Computed values

Compound, Space group, Case, Functional, Remark, Result
CaNiLiGa, R3m, -, DFT (LDA), doubtful, mean Fermi velocity 4.398 10⁵ m/s
cubic BaAlZn2, Fm-3m, -, DFT (LDA), -, mean Fermi velocity 8.809 10⁵ m/s
Sc2InTe, R3m, on the lattice of Sc2InSe, DFT (LDA), doubtful, mean Fermi velocity 2.940 10⁵ m/s
rhombohedral La2CoSn, R3m, -, DFT-PBEsol, -, mean Fermi velocity 2.482 10⁵ m/s; shear modulus (Hill average) 27.48 GPa; Young's modulus (Hill average) 70.55 GPa; elastic constant C11 100.5 GPa; elastic constant C12 57.17 GPa; elastic constant C13 37.46 GPa
tetragonal Ta2AgAl, I4/mmm, -, DFT-PBEsol, doubtful, mean Fermi velocity 4.341 10⁵ m/s; Drude plasma energy (along c) 3.483 eV
rhombohedral BaCaPtGa, R3m, -, r2SCAN+SOC, doubtful, mean Fermi velocity 3.233 10⁵ m/s
orthorhombic Zr2MgAl, Cmmm, -, N12-SX, doubtful, mean Fermi velocity 4.304 10⁵ m/s
tetragonal CaYIr2, P4/mmm, -, DFT-PBEsol, doubtful, mean Fermi velocity 6.711 10⁵ m/s
orthorhombic CsAs, Cmcm, -, TASK, "doubtful: the k-mesh, or the interpolation on it, may be too coarse", mean Fermi velocity 3.272 10⁵ m/s
cubic Re3Ga, Fm-3m, at the lattice parameters of Mn3Ga, DFT (LDA), doubtful, mean Fermi velocity 4.329 10⁵ m/s
Ti3Ga, Pm-3m, -, revTPSS, doubtful, mean Fermi velocity 2.080 10⁵ m/s
cubic MgYPdRh, F-43m, -, OFR2, -, mean Fermi velocity 4.590 10⁵ m/s
hexagonal CdGa, P-6m2, at the lattice parameters of MgGa, WC, doubtful, mean Fermi velocity 13.05 10⁵ m/s
tetragonal Sr2Ag, I4/mmm, at the lattice parameters of Ba2Ag, DFT (LDA), -, mean Fermi velocity 3.984 10⁵ m/s
hexagonal PtGa, P63/mmc, -, DFT-r2SCAN, doubtful, mean Fermi velocity 10.76 10⁵ m/s
rhombohedral Sr2RhGa, R3m, -, r2SCAN+SOC, doubtful, mean Fermi velocity 4.135 10⁵ m/s
hexagonal SrPdCd, P-6m2, -, DFT-HSE06, doubtful, mean Fermi velocity 8.347 10⁵ m/s
tetragonal CaSn2Sb, P4/mmm, (001)-plane biaxial strain: -4.5%, DFT-r2SCAN, doubtful, mean Fermi velocity 8.722 10⁵ m/s; energy relative to the unstrained cell 23.99 meV/atom
tetragonal Ir3Li, P4/mmm, -, MN12-SX, -, mean Fermi velocity 6.243 10⁵ m/s
rhombohedral Al2BiSe, R-3m, -, DFT-PBEsol, doubtful, mean Fermi velocity 9.346 10⁵ m/s
cubic TiZrZn2, Fm-3m, at the lattice parameters of HfZrZn2, DFT-PBEsol, doubtful, mean Fermi velocity 2.602 10⁵ m/s
orthorhombic WMoRh2, Pmm2, -, DFT-r2SCAN, doubtful, mean Fermi velocity 5.196 10⁵ m/s
cubic SrCaZnGa, F-43m, at the lattice parameters of SrCaMgGa, DFT-PBEsol, doubtful, mean Fermi velocity 5.827 10⁵ m/s
tetragonal ZrInAl2, P4/mmm, -, DFT-r2SCAN, doubtful, mean Fermi velocity 6.502 10⁵ m/s
cubic Ca3Al, Pm-3m, -, WC, -, mean Fermi velocity 2.261 10⁵ m/s
tetragonal Y2NiMg, P4/mmm, -, DFT-HSE06, doubtful, mean Fermi velocity 4.891 10⁵ m/s
cubic Ti3Sn, Pm-3m, +1% uniaxial strain parallel to [111], HSEsol, doubtful, mean Fermi velocity 2.206 10⁵ m/s
tetragonal AgAl, I41/amd, -, DFT-r2SCAN, doubtful, mean Fermi velocity 9.306 10⁵ m/s
rhombohedral Sc2TeS, R3m, (11-20)-plane biaxial strain: +1%, DFT-PBEsol, -, "mean Fermi velocity 2.906 10⁵ m/s; energy relative to the unstrained cell 2.326 meV/atom; mean in-plane stress, positive in tension 1.802 GPa"
NiAs-type ScTe, P63/mmc, +1% uniaxial strain along [1-100], DFT (LDA), doubtful, mean Fermi velocity 3.126 10⁵ m/s
monoclinic Ga2Zn, C2/m, -, DFT (LDA), doubtful, mean Fermi velocity 13.23 10⁵ m/s
hexagonal MgIrP, P-6m2, -, DFT (LDA), doubtful, mean Fermi velocity 6.024 10⁵ m/s